## HfZrO$_4$ [Pc], $\mathrm{O_{i}}$–$\mathrm{Si_{Hf}}$ complex, polar orthorhombic phase, Hf and Zr in alternate (001) planes, charge +2, at a 4-fold site of O, C1 symmetry, local vibrational mode: the 2nd highest of 5
RPBE at r2SCAN's lattice results
remark: its lab check passed, but had no case like this
mode frequency (harmonic): 904 cm-1

## hydroxylated α-Al$_2$O$_3$(0001) surface with 15.3 bridging OH groups per nm², band of the skeletal bend at C bonded to O and Ru (mixed with the skeletal bend at C bonded to three C and Ru; skeletal bend at Ru bonded to six C and O; the 3rd highest in wavenumber of 3 such; one mode per cell) at the reacting site after the step Ru(dmbd)(CO)3 → Ru(dmbd)(CO)2* + CO (dmbd = 2,3-dimethylbutadiene), 1.4 nm² surface cell
rev-vdW-DF2 results
remark: such values missed their lab check in r2SCAN+rVV10; the product may have lower forms; less sure, as it couples to atoms that were held
harmonic normal-mode frequency: 420 cm-1

## 3C-SiC, $\mathrm{C_{i}}$ defect, 3C polytype, charge 0, D2d symmetry, local vibrational mode: the 2nd highest of 2, 2-fold degenerate
RPBE at r2SCAN's lattice results
remark: the ground state's spin is unsure
mode frequency (harmonic): 1015 cm-1

## 2H-WSe$_2$, $\mathrm{N_{Se}}$ defect, 2H polytype, at the measured lattice, charge -1, C3v symmetry, local vibrational mode: the highest of 3, 2-fold degenerate
HSE06 results
mode frequency (harmonic): 578 cm-1

## α-cristobalite SiO$_2$(101) slab bearing 4.9 single silanols (≡Si-OH) per square nanometer of surface, band of the Si-O stretch of O bonded to Ru and Si (mixed with the Si-O stretch of OH bonded to Si; one mode per cell) at the reacting site after the step O-Ru(C5H5)* + HCOOH → O-Ru(O2CH)* + CpH (earlier: RuCp2 binds at O-H and loses Cp as CpH), 1.6 nm² surface cell
rev-vdW-DF2 results
remark: such values missed their lab check in r2SCAN+rVV10; the product may have lower forms
harmonic normal-mode frequency: 915 cm-1

## h-BN [P63/mmc], C on B's site next to N on B's site, at the measured lattice, charge -1, C1 symmetry, local vibrational mode: the only one, mainly a stretch of N-C
HSE06 results
remark: the structure may be metastable in r2SCAN; may lie within the host's longitudinal optical band
mode frequency (harmonic): 1638 cm-1

## (0001) surface of β-Si$_3$N$_4$ bearing 6.0 NH$_2$ and 6.0 NH per square nanometer, band of the Si-N stretch of NH2 bonded to Si (2 modes per cell) at the reacting site after the step N-H* + SiPh(OMe)3 → N-SiPh(OMe)2* + MeOH, 1.5 nm² surface cell
r2SCAN+rVV10 results
remark: such values missed their lab check in r2SCAN+rVV10; the product may have lower forms
intensity-weighted band centre (harmonic): 842 cm-1
ν̃_harm with H replaced by ²H: 799 cm-1

## bare ruthenium (0001) substrate, band of the antisymmetric C-H stretch of CH3 bonded to C (6 modes per cell) at the reacting site after the step Cu(acac)2 → Cu(acac)* + acac*, 1.0 nm² surface cell
r2SCAN+rVV10 results
remark: such values missed their lab check in r2SCAN+rVV10; the product may have lower forms
intensity-weighted band centre (harmonic): 3077 cm-1
anharmonic frequency (Morse estimate): 2935 cm-1
ν̃_harm with H replaced by ²H: 2276 cm-1

## wurtzite GaN [P63mc], Al on Ga's site next to interstitial N, charge +3, C3v symmetry, local vibrational mode: the highest of 6, mainly a stretch of N-N
RPBE at r2SCAN's lattice results
harmonic frequency calculated in the 72-atom host supercell with one k-point: 2056 cm-1

## Si(100)-(2×1), with one H on each dimer atom, band of the wag of H bonded to Ru and Si (one mode per cell) at the reacting site after the step Si-H* + Ru(EtCp)(dmpd) → Si-Ru(EtCp)* + Hdmpd (dmpd = 2,4-dimethylpentadienyl), 1.2 nm² cell
r2SCAN+rVV10 results
remark: the product may have lower forms
harmonic normal-mode frequency: 547 cm-1
ν̃_harm with H replaced by ²H: 434 cm-1

## hydroxylated m-HfO$_2$(-111) surface (OH coverage: 2.3 nm⁻² terminal, 2.3 nm⁻² bridging), band of the bend of OH bonded to two Hf (the highest in wavenumber of 4 such; one mode per cell) at the reacting site after the step O-H* + RuCp2 → O-Ru(C5H5)* + CpH, 1.3 nm² surface cell
PBEsol results
remark: such values missed their lab check in r2SCAN+rVV10; the product may have lower forms
harmonic normal-mode frequency: 1122 cm-1

## bare molybdenum (110) substrate, band of the bend of CH bonded to two C and Mo (the 5th highest in wavenumber of 6 such; one mode per cell) at the reacting site after the step aniline → NHPh* + H* (aniline dissociates at a bond to H), 1.1 nm² surface cell
rev-vdW-DF2 results
remark: such values missed their lab check in r2SCAN+rVV10; the product may have lower forms
harmonic normal-mode frequency: 788 cm-1

## diamond-cubic Ge [Fd-3m], interstitial F next to interstitial O, at the measured lattice, charge +1, Cs symmetry, local vibrational mode: the 2nd highest of 4
r2SCAN results
mode frequency (harmonic): 543 cm-1
harmonic frequency calculated in the 64-atom host supercell with one k-point: 546 cm-1
harmonic frequency ω with the defect oxygen atom labeled as ¹⁸O instead of ¹⁶O: 523 cm-1

## wurtzite AlN, $\mathrm{Hf_{Al}}$–$\mathrm{B_{Al}}$ complex, charge +1, C1 symmetry, local vibrational mode: the 2nd highest of 2, mostly of atoms other than the defect's B, in a phonon gap
r2SCAN results
remark: its lab check passed, but had no case like this
mode frequency (harmonic): 595 cm-1

## 3C-GaP, $\mathrm{Si_{Ga}}$–$\mathrm{Si_{Ga}}$ complex, charge +1, C2v symmetry, local vibrational mode: the 2nd highest of 6, shared by the defect's Si and Si
RPBE at r2SCAN's lattice results
harmonic frequency calculated in the 64-atom host supercell with one k-point: 450 cm-1

## monoclinic ZrO$_2$, $\mathrm{H_{i}}$–$\mathrm{Ta_{Zr}}$ complex, charge -1, C1 symmetry, local vibrational mode: the 2nd highest of 3
PBEsol at r2SCAN's lattice results
mode frequency (harmonic): 1211 cm-1

## rock salt MgO, $\mathrm{Sc_{Mg}}$–$\mathrm{B_{Mg}}$ complex, charge +1, Cs symmetry, local vibrational mode: the 2nd highest of 3
PBEsol at r2SCAN's lattice results
remark: its lab check passed, but had no case like this
mode frequency (harmonic): 799 cm-1

## amorphous InGaZnO$_4$ with a surface OH density of 6.9 nm⁻², band of the antisymmetric Si-Cl stretch of Cl bonded to Si (2 modes per cell) at the reacting site after the step O-H* + O-Si(SiCl3)Cl2* → (O)2Si(SiCl3)Cl* + HCl (earlier: Si2Cl6 binds at O-H and loses Cl as HCl; SiCl3 = trichlorosilyl), 1.2 nm² surface cell
PBEsol results
remark: such values missed their lab check in r2SCAN+rVV10; one small patch, and a learned potential made the glass; another conformer than in r2SCAN+rVV10; the product may have lower forms
intensity-weighted band centre (harmonic): 563 cm-1

## H-terminated diamond(111) (one H per surface C atom), band of the C-H stretch of CH bonded to three C (the lower in wavenumber of 2 such; one mode per cell) at the reacting site after the step C-H* + Hf(NMe2)4 → C-Hf(NMe2)3* + HNMe2, 0.9 nm² surface cell
PBEsol results
remark: the product may have lower forms
harmonic normal-mode frequency: 2779 cm-1

## ZB InP, $\mathrm{O_{P}}$–$\mathrm{N_{P}}$ complex, charge +1, Cs symmetry, local vibrational mode: the 5th highest of 6, shared by the defect's N and O
r2SCAN results
remark: the structure may be metastable in r2SCAN
mode frequency (harmonic): 389 cm-1
ν̃_harm (¹⁴N → ¹⁵N at the defect's N): 381 cm-1
harmonic frequency ω with the defect oxygen atom labeled as ¹⁸O instead of ¹⁶O: 371 cm-1

## zinc-blende GaAs [F-43m], Ga on As's site next to interstitial H, charge -1, Cs symmetry, local vibrational mode: the 3rd highest of 3, a bend or wag of H across its bonds to Ga and Ga
r2SCAN results
remark: the cell may be too small; less sure, as it changed much with one k-point
mode frequency (harmonic): 395 cm-1

## bare Rh(111), band of the symmetric C-H stretch of CH3 bonded to C (the higher in wavenumber of 2 such; one mode per cell) at the reacting site after the step ZnEt2 → ZnEt* + Et*, 1.0 nm² cell
r2SCAN+rVV10 results
remark: such values missed their lab check in r2SCAN+rVV10; the product may have lower forms
harmonic normal-mode frequency: 2978 cm-1
anharmonic frequency (Morse estimate): 2844 cm-1
ν̃_harm with H replaced by ²H: 2140 cm-1

## adsorbate-free hexagonal La$_2$O$_3$(0001), band of the rock of CH3 bonded to N (mixed with the skeletal bend at N bonded to two C and two La; the 4th highest in wavenumber of 4 such; one mode per cell) at the reacting site after the step SiMe3(NMe2) → SiMe3* + NMe2*, 1.2 nm² surface cell
PBEsol results
remark: such values missed their lab check in r2SCAN+rVV10; the product may have lower forms
harmonic normal-mode frequency: 489 cm-1

## zinc blende CdTe [F-43m], $\mathrm{Na_{Cd}}$–$\mathrm{Ag_{Cd}}$ complex, charge 0, Cs symmetry, further mode above the host's phonon bands: the highest of 2, largest on a Cd with 3 Te as neighbours
r2SCAN results
mode frequency (harmonic): 172 cm-1

## rhombohedral LaAlO$_3$, $\mathrm{H_{i}}$–$\mathrm{N_{O}}$ complex, charge 0, C1 symmetry, local vibrational mode: the 2nd highest of 2, a bend or wag of H across its bond to N
r2SCAN results
mode frequency (harmonic): 1022 cm-1

## wurtzite ZnO, $\mathrm{V_{Zn}}$–$\mathrm{S_{O}}$ complex, charge -2, Cs symmetry, local vibrational mode: the 3rd highest of 4 found about its light atoms, mainly a stretch of Zn-S, in a phonon gap
RPBE at r2SCAN's lattice results
remark: its lab check passed, but had no case like this
mode frequency (harmonic): 334 cm-1